| Compound | Symmetry | Case | Functional | Result |
|---|---|---|---|---|
| Nb2Ru | Fmmm, no. 69 | - | r2SCAN+D3(BJ)-ATM+SOC | cell volume per atom 16.4 Å^3/atom |
| Se4SnZr | Cmc21, no. 36 | ultrathin sheet, 1 monolayer | HSE06+D3(BJ) | calculated band gap 1.48 eV |